DFT results

* cubic vacancy-ordered double perovskite rubidium hexaiodostannate, (001)-plane biaxial strain: +1.2%: DFT-PBE ρ 4.128 g cm⁻³, mean nearest-neighbour (NN) spacing 3.191 Å, shortest center-to-vertex distance in the I coordination polyhedron 2.897 Å, maximum first-shell bond length around iodine 2.909 Å, ε⊥ (normal to the (001) plane) -1.483 %
* hexagonal iron(II) telluride, initial structure: Pnma: DFT-PBEsol ρ 8.813 g cm⁻³, mean nearest-neighbour (NN) spacing 2.557 Å, lattice parameter a 4.005 Å, c 4.978 Å, shortest Fe–X distance (X any atom) 2.489 Å; vs experiment: a = 3.8, c = 5.65 Å (NiAs type, composition may deviate from nominal); FeTe (tetragonal, P4/nmm): density 6.8 g/cm³ (298 K)
* C15 MgZn2, initial space group Fd-3m: DFT-r2SCAN ρ 5.359 g cm⁻³, mean nearest-neighbour (NN) spacing 2.718 Å, lattice parameter a 7.271 Å, shortest Zn–X distance (X any atom) 2.571 Å; vs experiment: MgZn2 (η', distorted Ni2In (B8_2) type, P21/m): density 4.34 g/cm³ (density from lattice constants, precipitate in Al-Zn-Mg alloy, electron diffraction)
* Zn2SeTe [P3m1]: DFT-PBE ρ 5.265 g cm⁻³, mean nearest-neighbour (NN) spacing 2.538 Å, lattice parameter a 4.214 Å, c 6.919 Å, avg. NN distance at the Zn site (4 neighbors) 2.587 Å
* Mn2ZrTiO6 [R3, rhombohedral]: DFT-PBEsol (remark: not the ground state) ρ 5.064 g cm⁻³, mean nearest-neighbour (NN) spacing 2.006 Å, lattice parameter a 5.278 Å, c 14.06 Å
* Ge2Sb2Te5 [P-1], P-1 order with 61% unlike pairs: DFT-PBEsol ρ 6.340 g cm⁻³, mean nearest-neighbour (NN) spacing 2.875 Å, lattice parameter a 7.329 Å, lattice constant b 7.343 Å, c 11.21 Å; vs experiment: Ge2Sb2Te5 (trigonal, P-3m1): density 6.35 g/cm³ (single crystal, X-ray density)
* YLaSb2Te2 [P4mm, tetragonal]: DFT-PBEsol ρ 7.022 g cm⁻³, mean nearest-neighbour (NN) spacing 3.127 Å, lattice parameter a 4.289 Å, c 9.339 Å, avg. NN distance at the Y site (9 neighbors) 3.225 Å
* RbVFeO6 [Imma, orthorhombic]: DFT (LDA) ρ 4.302 g cm⁻³, mean nearest-neighbour (NN) spacing 1.929 Å, lattice parameter a 6.704 Å, lattice constant b 6.901 Å, c 9.619 Å, avg. NN distance at the Fe site (6 neighbors) 1.790 Å
* V3WO8 [P1, triclinic]: DFT-PBE ρ 6.526 g cm⁻³, mean nearest-neighbour (NN) spacing 1.960 Å, lattice parameter a 4.875 Å, lattice constant b 4.900 Å, c 5.055 Å, avg. NN distance at the V site (7 neighbors) 2.042 Å
* TiRuPtSi2 [I-4m2, tetragonal]: DFT-PBE ρ 8.660 g cm⁻³, mean nearest-neighbour (NN) spacing 2.462 Å, lattice parameter a 3.945 Å, c 9.860 Å, avg. NN distance at the Ti site (16 neighbors) 3.085 Å
* YSc2InN4 [I-4m2, tetragonal]: DFT-PBEsol ρ 5.884 g cm⁻³, mean nearest-neighbour (NN) spacing 2.237 Å
* Sr2SnNbO6 [P4/mmm]: DFT-PBE ρ 5.744 g cm⁻³, mean nearest-neighbour (NN) spacing 2.207 Å, lattice parameter a 5.837 Å, c 4.097 Å, avg. NN distance at the Sn site (6 neighbors) 2.087 Å